Simulation summary

Within r²SCAN+rVV10, CuPaRbTe$_{4}$ (P2$_{1}$/m, monoclinic) is found to have an electric field gradient V$_{zz}$ at Rb of 1.91 ×10²¹ V/m², a Rb quadrupolar asymmetry parameter η$_{Q}$ of 0.68, a Rb quadrupolar coupling constant C$_{Q}$ (absolute value) of 6.17 MHz, a highest nuclear quadrupole resonance frequency of rubidium of 3.32 MHz, an electric field gradient V$_{zz}$ at Cu of -3.35 ×10²¹ V/m² and a Cu quadrupolar asymmetry parameter η$_{Q}$ of 0.43. Cr$_{3}$Ga$_{2}$Mn$_{2}$ (R$\bar{3}$m, rhombohedral) was studied in DFT (r2SCAN), where its electric field gradient V$_{zz}$ at Mn equals -1.32 ×10²¹ V/m², its Mn quadrupolar asymmetry parameter η$_{Q}$ equals 0.00, its Mn quadrupolar coupling constant C$_{Q}$ (absolute value) equals 10.5 MHz, its highest nuclear quadrupole resonance frequency of manganese equals 3.16 MHz, its electric field gradient V$_{zz}$ at Ga equals 3.09 ×10²¹ V/m² and its Ga quadrupolar asymmetry parameter η$_{Q}$ equals 0.00. PdRh$_{2}$Zn$_{4}$ (I4/mmm, tetragonal) was studied in DFT (r2SCAN), where its electric field gradient V$_{zz}$ at Rh equals -4.74 ×10²¹ V/m², its Rh quadrupolar asymmetry parameter η$_{Q}$ equals 0.67, its electric field gradient V$_{zz}$ at Pd equals 7.55 ×10²¹ V/m², its Pd quadrupolar asymmetry parameter η$_{Q}$ equals 0.00, its Pd quadrupolar coupling constant C$_{Q}$ (absolute value) equals 120 MHz and its highest nuclear quadrupole resonance frequency of palladium equals 36.1 MHz. Sn$_{4}$Ti$_{3}$Zr$_{2}$ (P2$_{1}$/c, monoclinic) was studied in DFT (r2SCAN), where its electric field gradient V$_{zz}$ at Zr equals 2.65 ×10²¹ V/m², its Zr quadrupolar asymmetry parameter η$_{Q}$ equals 0.77, its Zr quadrupolar coupling constant C$_{Q}$ (absolute value) equals 11.3 MHz and its highest nuclear quadrupole resonance frequency of zirconium equals 3.10 MHz. Within r²SCAN+U, As$_{2}$O$_{6}$PuRb$_{2}$ (P$\bar{3}$m1, trigonal) is found to have an electric field gradient V$_{zz}$ at Rb of 4.05 ×10²¹ V/m², a Rb quadrupolar asymmetry parameter η$_{Q}$ of 0.09, a Rb quadrupolar coupling constant C$_{Q}$ (absolute value) of 13.1 MHz, a highest nuclear quadrupole resonance frequency of rubidium of 6.55 MHz, an electric field gradient V$_{zz}$ at As of -23.9 ×10²¹ V/m² and an As quadrupolar asymmetry parameter η$_{Q}$ of 0.01. Within DFT (r2SCAN), ordered In$_{0.5}$Ga$_{0.5}$S (I4/mcm, tetragonal) is found to have an electric field gradient V$_{zz}$ at In of -6.36 ×10²¹ V/m², an In quadrupolar asymmetry parameter η$_{Q}$ of 0.00, an In quadrupolar coupling constant C$_{Q}$ (absolute value) of 119 MHz, a highest nuclear quadrupole resonance frequency of indium of 19.8 MHz, an electric field gradient V$_{zz}$ at Ga of -2.51 ×10²¹ V/m² and a Ga quadrupolar asymmetry parameter η$_{Q}$ of 0.00. Ta3Ga2 (P4/mbm) was studied in DFT (r2SCAN), where its electric field gradient V$_{zz}$ at Ga equals -2.75 ×10²¹ V/m², its Ga quadrupolar asymmetry parameter η$_{Q}$ equals 0.12, its Ga quadrupolar coupling constant C$_{Q}$ (absolute value) equals 11.4 MHz and its highest nuclear quadrupole resonance frequency of gallium equals 5.70 MHz. Within DFT (r2SCAN), BaIrSn$_{5}$ (P4/mmm, tetragonal) is found to have an electric field gradient V$_{zz}$ at Ba of 4.17 ×10²¹ V/m², a Ba quadrupolar asymmetry parameter η$_{Q}$ of 0.00, a Ba quadrupolar coupling constant C$_{Q}$ (absolute value) of 23.8 MHz and a highest nuclear quadrupole resonance frequency of barium of 11.9 MHz. Within r²SCAN+rVV10, As$_{6}$BaSr$_{2}$ (Cmmm, orthorhombic) is found to have an electric field gradient V$_{zz}$ at Ba of 5.76 ×10²¹ V/m², a Ba quadrupolar asymmetry parameter η$_{Q}$ of 0.28, a Ba quadrupolar coupling constant C$_{Q}$ (absolute value) of 32.9 MHz, a highest nuclear quadrupole resonance frequency of barium of 16.6 MHz, an electric field gradient V$_{zz}$ at Sr of 3.34 ×10²¹ V/m² and a Sr quadrupolar asymmetry parameter η$_{Q}$ of 0.38. AsBaO$_{6}$Rh (P312, trigonal) was studied in DFT (r2SCAN), where its electric field gradient V$_{zz}$ at Ba equals -13.0 ×10²¹ V/m², its Ba quadrupolar asymmetry parameter η$_{Q}$ equals 0.01, its Ba quadrupolar coupling constant C$_{Q}$ (absolute value) equals 74.1 MHz, its highest nuclear quadrupole resonance frequency of barium equals 37.1 MHz, its electric field gradient V$_{zz}$ at Rh equals -18.0 ×10²¹ V/m² and its Rh quadrupolar asymmetry parameter η$_{Q}$ equals 0.03. AlAuPd$_{4}$ (C2/m, monoclinic) was studied in DFT (r2SCAN), where its electric field gradient V$_{zz}$ at Al equals -0.75 ×10²¹ V/m², its Al quadrupolar asymmetry parameter η$_{Q}$ equals 0.98, its Al quadrupolar coupling constant C$_{Q}$ (absolute value) equals 2.66 MHz and its highest nuclear quadrupole resonance frequency of aluminum equals 0.706 MHz. Within DFT (r2SCAN), Ag$_{4}$BrClF$_{2}$ (Pmmn, orthorhombic) is found to have an electric field gradient V$_{zz}$ at Br of 11.7 ×10²¹ V/m², a Br quadrupolar asymmetry parameter η$_{Q}$ of 0.16, a Br quadrupolar coupling constant C$_{Q}$ (absolute value) of 87.0 MHz, a highest nuclear quadrupole resonance frequency of bromine of 43.7 MHz, an electric field gradient V$_{zz}$ at Cl of 8.28 ×10²¹ V/m² and a Cl quadrupolar asymmetry parameter η$_{Q}$ of 0.69.